Simulation summary

A neutral Ir vacancy in Sc2IrAl (Fm-3m) (32-atom cell) was studied in DFT-PBEsol, where its density of states within about 0.4 eV of the Fermi energy equals 0.498 states/eV per atom.
Nb substituting for Zr in AlB2-type ZrB2 (P6/mmm) (1 in 8) was studied in HSEsol, where its density of states within about 0.4 eV of the Fermi energy equals 0.126 states/eV per atom.
Within DFT-r2SCAN, AlRu4Ge5 (Amm2) is found to have a density of states within about 0.4 eV of the Fermi energy of 0.416 states/eV per atom, a spin polarization near the Fermi level of 35.76 % and a largest atomic spin magnetic moment of 0.633 μB.
Within DFT-r2SCAN, Hf on the Nb site (Hf_Nb) (site 3 of 6) in Nb2AsP (Cm) (Hf doping level: 8.33%) is found to have a density of states within about 0.4 eV of the Fermi energy of 0.369 states/eV per atom.
Within MS-PBEl, C on the N site (C_N) (next to 4 Nb, 1 Ti and 1 Zr) in NbTiZr2N4 (P4mm) (1-in-16 replacement) is found to have a density of states within about 0.4 eV of the Fermi energy of 0.366 states/eV per atom.
Within DFT-PBEsol, InCu2IrSc4 (R-3m) is found to have a density of states within about 0.4 eV of the Fermi energy of 0.653 states/eV per atom.
Cd on the Ga site (Cd_Ga) (site 2 of 3) in Ga8NiMg2 (Cmmm) (1-in-24 replacement) was studied in HISS, where its density of states within about 0.4 eV of the Fermi energy equals 0.287 states/eV per atom.
Zr3Sc3Sn2 (Fmmm) was studied in DFT-r2SCAN, where its density of states within about 0.4 eV of the Fermi energy equals 1.190 states/eV per atom, its Hill shear modulus equals 40.52 GPa, its isotropic Young's modulus in the Voigt–Reuss–Hill (VRH) scheme equals 105.1 GPa, its energy of mixing ΔE_mix (reference states: Sc3Sn and Zr3Sn, both in space group Pm-3m) equals 7.552 meV per atom, its ν (Hill average) equals 0.297 and its polycrystalline longitudinal elastic wave velocity vl equals 4.840 km s⁻¹.
Within DFT-r2SCAN, NiCuAg6La4 (Fmm2) is found to have a density of states within about 0.4 eV of the Fermi energy of 0.693 states/eV per atom.
Bi on the Te site (Bi_Te) in Hf3S3Se2Te (P3m1) (1-in-4 replacement) was studied in vdW-DF-cx, where its density of states within about 0.4 eV of the Fermi energy equals 0.211 states/eV per atom.
Within WC, BiAgPb (Cmc2_1) is found to have a density of states within about 0.4 eV of the Fermi energy of 0.347 states/eV per atom.
Within DFT (LDA), a neutral Sn-site vacancy (V_Sn) (site 2 of 4) in Sn4S3Se2Te3 (P3m1) (36-atom supercell) is found to have a density of states within about 0.4 eV of the Fermi energy of 0.228 states/eV per atom.
Within DFT-PBEsol, Ir6MoV (P-6m2) is found to have a density of states within about 0.4 eV of the Fermi energy of 0.529 states/eV per atom.
Within DFT-HSE06, Ba substituting for Sr in infinite-layer SrCuO2 (P4/mmm) (1 in 8) is found to have a density of states within about 0.4 eV of the Fermi energy of 0.142 states/eV per atom.
Al substituting for Mg (12-fold site) in Mg6ZnIn2 (P-62m) (1 in 18) was studied in DFT-HSE06, where its density of states within about 0.4 eV of the Fermi energy equals 0.322 states/eV per atom.
A sheet of TiNb2Se6 was studied in DFT (LDA), where its density of states within about 0.4 eV of the Fermi energy equals 0.567 states/eV per atom.
Sn on the Sb site (Sn_Sb) in Pt7MgSb2P2 (C2/m) (1-in-8 replacement) was studied in DFT-PBEsol, where its density of states within about 0.4 eV of the Fermi energy equals 0.392 states/eV per atom.
Within DFT-r2SCAN, Si on the As site (Si_As) (site 1 of 2) in Ca8As5Se (I-4) (1-in-10 replacement) is found to have a density of states within about 0.4 eV of the Fermi energy of 0.366 states/eV per atom.
Within rVV10, Re2Mo2S5Te2Se (Pm) is found to have a density of states within about 0.4 eV of the Fermi energy of 0.433 states/eV per atom and an energy of mixing ΔE_mix (reference states: Mo2Re2S5Te3 and Mo2Re2S5Se3, both in space group Pm) of -6.017 meV per atom.
Within DFT-HSE06, GaIn8Ca2 (P4/mmm) is found to have a density of states within about 0.4 eV of the Fermi energy of 0.400 states/eV per atom.
Within DFT-PBEsol, ZnFeSc2C (C2/m) is found to have a density of states within about 0.4 eV of the Fermi energy of 0.405 states/eV per atom.
Within DFT-r2SCAN, Ir8Mn (I4/mmm) is found to have a density of states within about 0.4 eV of the Fermi energy of 0.827 states/eV per atom, a spin polarization near the Fermi level of 3.30 % and a largest atomic spin magnetic moment of 3.373 μB.
Within rev-vdW-DF2, CrSb3Se4S4 (C2/m) is found to have a density of states within about 0.4 eV of the Fermi energy of 0.323 states/eV per atom, a spin polarization near the Fermi level of -2.51 %, a largest atomic spin magnetic moment of 2.205 μB and an energy of mixing ΔE_mix (reference states: CrSb3S8 and CrSb3Se8, both in space group R-3m) of 1.721 meV per atom.
Zn on the Mg site (Zn_Mg) in MgCa3Sr (Pm-3m) (1-in-6 replacement) was studied in DFT-PBEsol, where its density of states within about 0.4 eV of the Fermi energy equals 1.099 states/eV per atom.
Neutral O at an interstitial site (O_i) in Pd5Si (Cmcm) (36-atom supercell) was studied in mBEEF, where its density of states within about 0.4 eV of the Fermi energy equals 0.641 states/eV per atom.
Cu3AgSr2Sb4 (P-4m2) was studied in r2SCAN+SOC, where its density of states within about 0.4 eV of the Fermi energy equals 0.300 states/eV per atom.
Within DFT-r2SCAN, a neutral Ag-on-Se antisite defect (Ag_Se) in Ag3AsSe4 (P-43m) (32-atom supercell) is found to have a density of states within about 0.4 eV of the Fermi energy of 0.301 states/eV per atom.
Within DFT-r2SCAN, AuLaSi (Cmcm) is found to have a density of states within about 0.4 eV of the Fermi energy of 0.480 states/eV per atom, a Hill shear modulus of 45.71 GPa, an isotropic Young's modulus in the Voigt–Reuss–Hill (VRH) scheme of 118.1 GPa, a ν (Hill average) of 0.292, a polycrystalline longitudinal elastic wave velocity vl of 4.255 km s⁻¹ and a transverse elastic wave velocity in the polycrystal of 2.305 km s⁻¹.
Within DFT-r2SCAN, a neutral Si-on-Mn antisite defect (Si_Mn) (site 3 of 3) in Fe2Mn4GeSi (P-4m2) (32-atom supercell) is found to have a density of states within about 0.4 eV of the Fermi energy of 0.616 states/eV per atom, a spin polarization near the Fermi level of -2.35 %, a net spin magnetization integrated over the cell of 59.73 μB and a largest atomic spin magnetic moment of 3.301 μB.
A neutral As-site vacancy (V_As) (site 1 of 2) in Ga3N2As (P3m1) (36-atom supercell) was studied in r2SCAN+SOC, where its density of states within about 0.4 eV of the Fermi energy equals 0.056 states/eV per atom.
Within DFT-PBEsol, AlPt4Sr2Si3 (P-4m2) is found to have a density of states within about 0.4 eV of the Fermi energy of 0.532 states/eV per atom.
A neutral Hf-on-Ga antisite in Hf4GaSnN2 (P-6m2) (32-atom cell) was studied in DFT-HSE06, where its density of states within about 0.4 eV of the Fermi energy equals 0.316 states/eV per atom.